First-principles data

- diffusion of the Ni self-interstitial along the Σ11 (113)[1-10] symmetric tilt grain boundary in fluorite NiSi2: DFT-PBEsol (remark: not checked against measurements; the defect's lowest form includes an antisite, and might come apart) E_seg relative to the same defect in bulk NiSi2 (negative = bound) -1.48 eV